Task: estimate the r²SCAN result for Fe3InGe2 (No. 191).
Answer: minimum site-exchange energy of two unlike atoms 0.48 eV

Q: What does r²SCAN give for Y5AuTe4 (No. 87)?
A: The minimum site-exchange energy of two unlike atoms is -0.07 eV.

Task: estimate the r²SCAN result for LaCu5In (No. 58) (elements: metals).
Answer: minimum site-exchange energy of two unlike atoms 0.83 eV

Task: estimate the r²SCAN result for B20 nickel monosilicide.
Answer: minimum site-exchange energy of two unlike atoms 1.59 eV

Q: What does r²SCAN give for BiSb3Se6 (P21/m)?
A: The minimum site-exchange energy of two unlike atoms is -0.08 eV.

Q: What does r2SCAN+rVV10 give for Sn4Sb2P (No. 166)?
A: The minimum site-exchange energy of two unlike atoms is 0.32 eV.

Task: estimate the r²SCAN result for YRhGe2 (No. 71).
Answer: minimum site-exchange energy of two unlike atoms 1.76 eV

Q: What does r2SCAN+rVV10 give for Sr3Sn4Sb (No. 140)?
A: The minimum site-exchange energy of two unlike atoms is 0.84 eV.